Task: estimate the r2SCAN result for ferrous disulfide [Pnnm, #58] (on the lattice of FeSe2).
Answer: θ_D from the mean sound velocity 539.1 K
As measured, unstrained FeS2 (phase not stated) has a Debye temperature of 630 K (calorimetric, Debye fit near T = 0.3 theta).

Task: estimate the PBEsol result for Hf₃Si₃N₈ [R3, #146].
Answer: θ_D from the mean sound velocity 468.1 K